According to PW91, a neutral S self-interstitial in WMoS4 [P-6m2] (pure-element reservoirs, 24-atom supercell) (remark: doubtful: it includes the strain energy of another functional's geometry) has a defect formation energy of 3.06 eV.
At the PET-OMat-S+D3(BJ) (machine-learned potential) level, a neutral S antisite on the Se site in ZrSnS3Se [P3m1] (pure-element reservoirs, 24-atom supercell) shows a defect formation energy of -0.49 eV.
At the rev-vdW-DF2 level, a neutral vacancy on the Ge sublattice in GeSnSSe [R3m] (pure-element reservoirs, 28-atom supercell) (remark: doubtful) shows a defect formation energy of 1.21 eV.
According to optB86b-vdW, a neutral N vacancy in w-BN [P63mc] (48-atom cell, B-rich) (remark: doubtful: it includes the strain energy of another functional's geometry) has a defect formation energy of 5.36 eV.
At the PET-OMat-S (machine-learned potential) level, a neutral As vacancy (site 3 of 3) in In2Al3As5 [C2] (40-atom cell, from the pure elements) shows a defect formation energy of 3.14 eV.
According to SevenNet-0 (machine-learned potential), the neutral H interstitial in MoGeSi [Pnma] (pure-element reservoirs, 24-atom supercell) (remark: doubtful: it relaxed to a cell whose proportions differ from the given one's by over 8%) has a defect formation energy of 0.31 eV.
At the PBEsol level, a neutral Si antisite on the Ni site in CoNi2Si6 [P-3m1] (pure-element reservoirs, 36-atom supercell) (remark: doubtful) shows a defect formation energy of 3.22 eV.
At the optB88-vdW level, a neutral vacancy on the O sublattice (site 6 of 8) in Ti3GeO8 [Cm] (pure-element reservoirs, 36-atom supercell) (remark: doubtful: it includes the strain energy of another functional's geometry) shows a defect formation energy of 5.22 eV.
At the AM05 level, a neutral Ti antisite on the Mg site in MgB2TiO6 [R-3] (pure-element reservoirs, 40-atom supercell) (remark: doubtful: it includes the strain energy of another functional's geometry) shows a defect formation energy of 0.99 eV.
At the PBEsol level, a neutral Si antisite on the Ge site in Ni4GeSi3 [Pm] (pure-element reservoirs, 32-atom supercell) (remark: doubtful: it includes the strain energy of another functional's geometry) shows a defect formation energy of -0.37 eV.
At the LDA level, a neutral Sr vacancy (8-fold site) in Sr2SnS4 [Ama2] (28-atom cell, from the pure elements) (remark: doubtful: it includes the strain energy of another functional's geometry) shows a defect formation energy of 7.94 eV.
At the PBE level, the neutral H interstitial in TiO2 [P3_121] (27-atom cell, O-rich growth conditions) shows a defect formation energy of 1.09 eV.
According to PBEsol, a neutral vacancy on the O sublattice in reidite (ZrSiO4) [I4_1/a] (pure-element reservoirs, 24-atom supercell) has a defect formation energy of 5.76 eV.
According to LDA, a neutral In antisite on the Al site (site 1 of 2) in Al2InGaO6 [R3] (pure-element reservoirs, 40-atom supercell) (remark: doubtful: it includes the strain energy of another functional's geometry) has a defect formation energy of 4.94 eV.
At the r2SCAN level, a neutral vacancy on the In sublattice (4-fold site) in In3Te4 [Fd-3m] (28-atom cell, In-rich growth conditions) shows a defect formation energy of -0.05 eV.
At the PET-OMAD-S (machine-learned potential) level, a neutral In vacancy (site 1 of 6) in In6GaAs7 [P1] (28-atom cell, from the pure elements) shows a defect formation energy of 3.07 eV.
At the PET-OMat-S (machine-learned potential) level, a neutral In antisite on the Cu site in delafossite CuInO2 (pure-element reservoirs, 28-atom supercell) shows a defect formation energy of 0.25 eV.
At the PBE level, a neutral Ta-on-Si antisite in TaSiC2 [P63mc] (32-atom cell, from the pure elements) (remark: doubtful: it includes the strain energy of another functional's geometry) shows a defect formation energy of 0.42 eV.
At the PET-OMat-S (machine-learned potential) level, a neutral Si vacancy (site 1 of 4) in Ge3Si5 [Amm2] (32-atom cell, Ge-rich) shows a defect formation energy of 3.00 eV.
At the PBE level, a neutral Be vacancy (site 2 of 2) in Be3ZnO4 [Amm2] (32-atom cell, from the pure elements) shows a defect formation energy of 7.61 eV.
At the r2SCAN level, a neutral vacancy on the Zn sublattice in CaZnF4 [C2/c] (pure-element reservoirs, 24-atom supercell) shows a defect formation energy of 9.23 eV.
According to PET-OMat-S (machine-learned potential), a neutral vacancy on the Al sublattice in fluorite-type PtAl2 [Fm-3m] (48-atom cell, Pt-rich growth conditions) has a defect formation energy of 0.84 eV.
At the PET-MAD-S 1.6 (machine-learned potential) level, a neutral vacancy on the Si sublattice (next to 1 Ge, 1 Si and 2 Sn) in Sn2GeSi9 [P31m] (pure-element reservoirs, 36-atom supercell) shows a defect formation energy of 2.18 eV.
According to LDA, the neutral H interstitial in willemite-II Si3N4 (28-atom cell, N-rich growth conditions) has a defect formation energy of 2.76 eV.